Simulation summary

Formula  Space group  Case  Theory  Remark  Substitutional energy [eV]
ordered GaP0.625As0.375  P1  Sb replacing As (Sb_As) (site 3 of 3), 1 in 6  vdW-DF-C09  doubtful: it includes the strain energy of another functional's geometry  0.71
CaCo2In9  P6/mmm  Rh substituting for Co, 1 in 6  GGA-PBEsol  -  -1.03
ScYSe2  P4/mmm  Cl replacing Se (Cl_Se) (next to 2 Sc and 4 Y), 1 in 16  DFT-LDA  doubtful: it includes the strain energy of another functional's geometry  0.79
InSc4N3  P63/mmc  Ta replacing Sc (Ta_Sc) (3-fold site), 1 in 24  vdW-DF2  doubtful: it includes the strain energy of another functional's geometry  1.72